First-principles data

## dimerized Si(100)-(2×1), θ(H) = 1 ML, one H on every dimer atom, reaction Si-H* + B2H6 → Si-B2H5* + H2 (ligand exchange on a hydrogen-ended surface), surface supercell of 1.18 nm²
r2SCAN+rVV10 results
remark: other bonds change too
new B-Si bond length in the product: 2.02 Å